Compound	Space group	System	Theory	Length of the most stretched Hf–Si bond at 0% shear strain [Å]	Length of the most stretched Hf–Si bond at 1.4% shear strain [Å]	Length of the most stretched Hf–Si bond at 3.5% shear strain [Å]	Length of the most stretched Hf–Si bond at 7% shear strain [Å]	Length of the most stretched Hf–Si bond at 10.5% shear strain [Å]	Length of the most stretched Hf–Si bond at 14% shear strain [Å]
HfSi2	Cmcm	C49 structure, axes c < a < b, in shear on (010) along [001], other stresses relaxed	DFT-r2SCAN	2.785	2.800	2.825	2.875	2.936	3.028